Computed values

With HSE06 ΔSCF on r²SCAN+rVV10 geometries, we obtain for a Cl atom (in Cl2H3HfN2; bonded to Hf; one of 2 alike) of the adsorbed product of the step O-HfCl3* + N2H4 → O-HfCl2(NHNH2)* + HCl (earlier: HfCl4 binds at O-H and loses Cl as HCl) on hydroxylated α-cristobalite SiO2(101) (single silanols, 4.9 OH/nm²) (adsorbate coverage of 0.61 per nm²) (remark: its lab check passed, but had no case like this; the product may have lower forms) a core-level Cl 2p3/2 binding energy (from the vacuum level of the adsorbate-free surface, calibrated to one measured line) of 204.50 eV.
Calculations on polar orthorhombic (Pca21) ZrO2 with Ge on 6.25% of the cation sites and uncompensated vacancies on 1.56% of the O sites (stress-free, one quasi-random Zr30Ge2O63 cell, single domain, axis 1 the long one and 3 along the polarization as counted from fluorite) with DFT-LDA (remark: not checked against measurements) yield a piezoelectric constant d33 of -3.9 pm/V, a piezoelectric constant d31 of -0.7 pm/V, a piezoelectric constant d32 of -3.1 pm/V, a piezoelectric constant d15 of -7.0 pm/V, a piezoelectric constant d24 of 12.8 pm/V and a piezoelectric constant d33,f of a clamped film (along c) of -5.25 pm/V.
With rev-vdW-DF2, we obtain for Ru(CH2CHCHCH2)(PhEt) adsorbed on Ru(0001) precovered with 0.6 PhEt per nm² (1.59 nm² cell, PhEt: ethylbenzene) (remark: this method missed its lab check on clean surfaces) an adsorption energy (negative if bound) of -2.79 eV and a change in adsorption energy from the clean surface (positive if weaker) of 0.60 eV.
With PBE0-D3(BJ)/SMD//B3LYP-D4, we obtain for the aqueous reaction HOOCCOOH + Ta(O)(OH)2(OTa(O)(OH)2) → Ta(O)(OH)2(OC(O)(C(O)(OH))) + Ta(O)(OH)3 (solutes in molecular (undissociated) form, 1 M in pure water, implicit solvation only) (remark: checked against only a few measurements) a Gibbs energy of reaction at 25 °C of 17.1 kJ/mol.
With r²SCAN+rVV10, we obtain for the reaction Ti-O + H2O → Ti-OH + H-O of one molecule with one Ti-O bond in a-TiSi2O6 (at one 2.18 Å bond picked for a low transition state and for a low product, with the attacked Ti bonded to 6 O, and the leaving O to 3 Ti at angles of 92° and 98° to the bond, in the product) (remark: a learned potential made the glass; other bonds change too) a distance from the attacked Ti to the leaving O of 3.61 Å, a distance from the attacked Ti to the molecule's O of 2.03 Å, a distance from the molecule's O to the transferred H of 3.56 Å and a distance from the leaving O to the transferred H of 0.98 Å.
With r²SCAN+rVV10//rev-vdW-DF2, we obtain for the reaction CHCH2CHC* → CCH2CHC* + H* on Rh(211) (remark: the same calculation in rev-vdW-DF2 missed its lab check; the slab's lower magnetic state isn't used) an activation barrier from the adsorbed reactant of 0.44 eV.
With LAK ΔSCF on r²SCAN geometries, we obtain for a Ga atom (neighbours O at 1.79, 1.82, 1.85 and 1.95 Å; nearest metal Zn at 3.12 Å) in low-density amorphous structure of InGaZnO4 at 4.75 grams per cubic centimetre (undefected host, quenched structure no. 4) (remark: not checked against measurements; a learned potential made the glass) a core-level Ga 2p binding-energy shift (relative to its element's mean in the defect-free film) of 0.24 eV.
With GGA-PBEsol, we obtain for a 4-atom Ir cluster on bare GaN(10-10) (unreacted with the surface) (remark: the same calculation in r2SCAN+rVV10 missed its lab check; a larger cell may hold a lower, longer shape; the flat form isn't level) an energy of the heaped or upright form less the flat-lying form of 0.28 eV.